{"formula": "trigonal Rb₃AgMn₂Br₉", "sg": "P-3m1, No. 164", "xc": "r2SCAN+U+rVV10", "average QTAIM atomic volume of Rb [Å^3]": 29.4, "average QTAIM atomic volume of Ag [Å^3]": 17.5, "average QTAIM atomic volume of Mn [Å^3]": 11.5, "average QTAIM atomic volume of Br [Å^3]": 35.8}